We ran r2SCAN+D4, with independent particles on hexagonal GST-225 (space group P-3m1) and found that its Im(ñ) of the film at 248 nm is 1.99 and its thin-film refractive index (n) at λ = 248 nm is 1.12.

We ran r2SCAN with the gap of HSE06, with independent particles on MgHg2Te3 (space group Imm2) and found that its Im(ñ) of the film at 248 nm is 1.04 and its thin-film refractive index (n) at λ = 248 nm is 2.41.

We ran r2SCAN with the gap of HSE06, with independent particles on Ba3HfTa2S9 (space group P63/mmc) and found that its Im(ñ) of the film at 248 nm is 1.47 and its thin-film refractive index (n) at λ = 248 nm is 2.38.

When Ta4C3S2 (space group P-3m1) is calculated with r2SCAN+D4, with independent particles, the Im(ñ) of the film at 248 nm is 1.81 and the thin-film refractive index (n) at λ = 248 nm is 2.54.